SiH3 adsorbed on Ru(0001) precovered with 1.9 acac per nm², 1.59 nm² cell, acac: acetylacetonate; optB88-vdW//rev-vdW-DF2 (remark: the same calculation in rev-vdW-DF2 missed its lab check on clean surfaces; a bond is so stretched that an adsorbate may be little more than its pieces; the clean surface's cell may differ in width); change in adsorption energy from the clean surface (positive if weaker) 0.20 eV
Mo(N(CH3)2)4 adsorbed on Mo(110) precovered with 14.3 Si per nm², slab cell with a surface area of 1.75 nm²; RPBE//rev-vdW-DF2 (remark: the same calculation in rev-vdW-DF2 missed its lab check on clean surfaces; includes a transfer of charge that depends on the cell, and is probably overstated; an adsorbed state may be short-lived; it binds differently on the clean surface); change in adsorption energy from the clean surface (positive if weaker) 0.31 eV
atomic H adsorbed on Rh(111) precovered with 2.5 acac per nm², 1.57 nm² cell, acac: acetylacetonate; optB88-vdW//rev-vdW-DF2 (remark: the same calculation in rev-vdW-DF2 missed its lab check on clean surfaces; the clean surface's cell may differ in width); change in adsorption energy from the clean surface (positive if weaker) 0.26 eV